Calculated properties

Ag5Al3, (100) film, about 9 Å thick ({103} on the underlying tetragonal axes), with Pd for the outermost Ag by HSE12 → work function 4.5 eV
UCu<sub>2</sub>Si<sub>2</sub> (I4/mmm, tetragonal), (100) face, 3.9 Å film by GGA-PBEsol → work function 4.1 eV
Sc3In2GaN6 (P-3m1), C substituting for N (next to 3 Ga and 3 In), 1 in 18 by BEEF-vdW → net spin moment of the cell 0.991 μB, largest spin moment on one atom 0.216 μB
tetragonal Mg<sub>2</sub>TiO<sub>4</sub>, Ga replacing Mg (6-fold site), 1 in 8 by RS-DDH → computed widest gap near the Fermi level 4.019 eV, computed gap between filled and empty levels 0.000 eV, net spin moment of the cell 1 μB, largest spin moment on one atom 0.431 μB